DFT results

r²SCAN+rVV10 gives YbGeTe$_2$ (#227) a calculated VBM–CBM gap of 0.53 eV.
vdW-DF3-opt2 predicts that Bi(IO3)2Br (C2) has a calculated VBM–CBM gap of 2.57 eV.
DFT-r2SCAN predicts that Pd$_3$Rh$_4$Mg$_4$P$_6$ (#223) has a calculated VBM–CBM gap of 0.00 eV.
DFT-HSE06 predicts that Li2RaBaH6 (P4/mmm) has a calculated VBM–CBM gap of 3.22 eV.
DFT-r2SCAN predicts that NiSrSi (#62) has a calculated VBM–CBM gap of 0.00 eV.
BEEF-vdW gives AlCo$_2$Si$_2$ (#164) a calculated VBM–CBM gap of 0.00 eV.
DFT-HSE06 gives SnTe$_2$O$_6$ (#147) a calculated VBM–CBM gap of 4.01 eV.
DFT-HSE06 gives Rb$_9$I$_7$ (#225) a calculated VBM–CBM gap of 1.06 eV.
DFT-HSE06 gives Ge6XeO12 (I-43m) a calculated VBM–CBM gap of 5.27 eV.
DFT-HSE06 gives 3C-SiC (#216) a calculated VBM–CBM gap of 2.23 eV. In the lab, SiC (F-43m) shows a band gap of 2.3 eV (β (cubic, 3C)).
DFT-r2SCAN predicts that MgGa3 (Pm-3m) has a calculated VBM–CBM gap of 0.00 eV.
DFT-HSE06 predicts that YCsSe$_2$ (#194) has a calculated VBM–CBM gap of 2.74 eV.
DFT-r2SCAN gives Hf$_3$Mg$_2$ (#164) a calculated VBM–CBM gap of 0.00 eV.
DFT-HSE06 gives monazite-type LaAsO$_4$ (#14) a calculated VBM–CBM gap of 6.39 eV.
DFT-r2SCAN predicts that BaMgSi (P4/nmm) has a calculated VBM–CBM gap of 0.00 eV.
DFT-HSE06 gives LuLaSe$_3$ (#63) a calculated VBM–CBM gap of 1.11 eV.